DFT results

[PET-MAD corrected by r2SCAN, by classical dynamics] CsAgBeS2 [Cmme, no. 67] (remark: an upper limit): log₁₀ D*_Ag (600 K, perfect crystal, value or upper limit) = -7.94 log₁₀ of cm²/s, base-10 logarithm of the silver ion conductivity (or its upper limit) in the pristine crystal at 600 K from molecular dynamics using a DFT-corrected interatomic potential = -2.59 S/cm